When Ga-substituted Pbca ZrO₂ (antipolar orthorhombic), Ga/(all cations) = 6.25%, compensating O vacancy site fraction = 1.56% (in-plane cell vectors of the polar phase's (111) plane scaled by +1% biaxial strain, own orientation of lowest energy, one special quasi-random Zr₃₀Ga₂O₆₃ cell) is calculated with r2SCAN+rVV10, the effective coordination number of Ga is 4.9, the mean Ga bond length is 1.973 Å, the effective coordination number of Zr is 6.7, the mean Zr bond length is 2.151 Å, the effective coordination number of O is 3.4 and the mean O bond length is 2.137 Å.